DFT results

| Compound | Symmetry | Case | Theory | Result |
|---|---|---|---|---|
| Ti2Co4CuRh | No. 123 | at 5 GPa | PET-OMat-S (machine-learned potential) | mean atomic volume 11.8 Å^3/atom |
| Sn8S4SeTe3 | No. 12 | -2% axial strain in the [001] direction | MACE-MPA-0 (machine-learned potential) | E_strained − E_unstrained 1.224 meV/atom; uniaxial normal stress (compression negative) -0.677 GPa |
| Sc2CI2 | No. 166 | C2/m before relaxation | SCAN+rVV10 | calculated smallest direct gap 1.357 eV |
| Zr4Ag3Au5 | I4mm | - | MACE-MPA-0 (machine-learned potential) | elastic stiffness constant C44 50.75 GPa; VRH Poisson's ratio 0.385; polycrystalline longitudinal sound velocity 3.485 km s⁻¹; speed of sound (shear waves, polycrystal) 1.505 km s⁻¹; θD from elastic constants 188.6 K |
| Pb3SnS3Se | No. 160 | - | r2SCAN meta-GGA | mean atomic volume 26.8 Å^3/atom |
| PbLiSeF | P4/nmm | - | WC | mean atomic volume 18.7 Å^3/atom |
| SnGe5 | No. 8 | - | LAK | calculated band gap 0.00 eV |
| Ba3Sc2HfO9 | No. 164 | - | r2SCAN meta-GGA | heat of formation -3.31 eV per atom |
| Fe2Mn | No. 12 | +1.5% axial strain in the [010] direction | DFT (PBEsol) | cell parameter a 7.663 Å; lattice parameter b 3.496 Å; c 2.437 Å; mass per unit volume 8.864 g/cm³; mean nearest-neighbour (NN) spacing 2.418 Å; minimum first-shell coordination distance d_min of Mn 2.428 Å |
| BeSe2 | No. 58 | at 4 GPa | HSE06 hybrid DFT | calculated smallest direct gap 1.239 eV |
| Y3Sb2Te | No. 164 | - | HSE06 hybrid DFT | bulk modulus K 64 GPa |
| A15 Ta3Au | Pm-3n | - | DFT (PBEsol) | electronic DOS in a window of about ±0.2 eV centered on the Fermi energy 1.469 states/eV per atom |